compound, symmetry, method, formation energy [eV per atom], expt.
CoLaSi2, Cmcm, r2SCAN, -0.68, -
Li12Mo5O24U, P1, HSE06, -2.26, -
rock salt ScSe, Fm-3m, r2SCAN, -1.80, -
B4Fe4Ga, Immm, r2SCAN, -0.19, -
Nb2S, P6_3/mmc, r2SCAN+D4, -0.67, -
Hf2SbSeSi2, P4/nmm, r2SCAN, -0.81, -
Cr2NiO7, C2/c, r2SCAN+U, -1.54, -
CrN33O15TiZr30, P1, r2SCAN, -2.29, -
Ir4K12O17, Pmm2, r2SCAN, -1.36, -
Fe16GeRb4Te19, C2, r2SCAN, -0.27, -
KMoS2, P2/m, r2SCAN, -0.86, -
TlUVO6, P21/c, r2SCAN, -2.67, -
Os3Ti2W, P-3m1, r2SCAN, -0.40, -
CoGaS3, P-3m1, r2SCAN+rVV10, -0.59, -
AsCu3, Pm-3m, r2SCAN, 0.04, AsCu3 (phase not stated): formation enthalpy = -2.8 kcal/mol (298 K)
KIrTe2, R-3m, r2SCAN+rVV10, -0.62, -
BFN2Sr2, Pnma, r2SCAN, -2.01, -
NaPd2Sc, Fm-3m, r2SCAN, -0.48, -
Al6Nb3Sc4Zr, P6mm, r2SCAN, -0.44, -
Ge3Pt4SbTi4, P-43m, r2SCAN, -0.89, -
KCaSbO4, Pbcn, r2SCAN, -2.21, -
CuMg2Pd, Fm-3m, r2SCAN, -0.39, -
PbSc, I4_1/amd, r2SCAN, -0.52, -
Co2Mn2NiRhSn2, P-4m2, r2SCAN, -0.29, -